Ge6SSeTe4 [P1, triclinic], neutral V_Te center (site 1 of 4), 24-atom cell, chemical potentials of the pure elements by PET-OMAD-S (machine-learned potential) => formation energy E_f 1.95 eV
V5Mo4 [I4/mmm, tetragonal], neutral N_i center, Mo-rich case, periodic cell with 27 atoms by GGA-PBEsol => formation energy E_f -2.23 eV
IrRh [Pmmn, orthorhombic], neutral Ir_Rh center, Ir-rich case, periodic cell with 32 atoms by r²SCAN => formation energy E_f -0.02 eV
Ta4CoP [P4/mcc, tetragonal], neutral V_Co center, 24-atom cell, chemical potentials of the pure elements by r²SCAN => formation energy E_f 3.11 eV